a-SiO$_{2}$ surface at a coverage of 4.1 OH/nm², band of the Hf-N stretch of N bonded to two C and Hf (mixed with the rock of CH3 bonded to N; symmetric N-C stretch of CH3 bonded to N; one mode per cell) at the reacting site before the step O-H* + (O)2Hf(C5H5)(NMe2)* → (O)3Hf(C5H5)* + HNMe2 (earlier: HfCp(NMe2)3 binds at O-H and loses NMe2 as HNMe2, then the grafted group loses NMe2 as HNMe2 to another O-H), 1.5 nm² supercell; PBEsol (remark: not checked against measurements; one small patch, and a learned potential made the glass); absolute IR intensity A per cell (E-field perpendicular to the surface): 0.6 km/mol